AsGa$_5$NSb$_3$ (Cm); r2SCAN; mass density: 5.710 g/cm3; average nearest-neighbor distance: 2.347 angstrom; length of lattice vector a: 13.32 angstrom; cell length b: 4.082 angstrom; c-axis lattice parameter: 9.925 angstrom; lattice angle β of the conventional cell: 120.1 degrees